Simulation summary

crystal & system & method & remark & reacting Si-Cl distance at the transition state [Å] & reacting Mo-O distance at the transition state [Å] & reacting Si-O distance at the transition state [Å] & reacting Mo-Cl distance at the transition state [Å] \\
\hline
hydroxylated monoclinic HfO$_{2}$(-111) surface with 2.3 terminal and 2.3 bridging OH groups per nm² & reaction O-[C3H9Si]* + MoCl5 → O-MoCl4* + [C3H9Si]Cl at a full inhibitor layer of (dimethylamino)trimethylsilane (bound by SiMe3(NMe2) + H* → SiC3H9* + C2H7N; 3.1 per nm²), less one molecule per cell,, 1.31 nm² cell & r2SCAN+rVV10 & other bonds change too; the reference layer relaxed to a lower form & 2.35 & 1.80 & 1.89 & 2.52 \\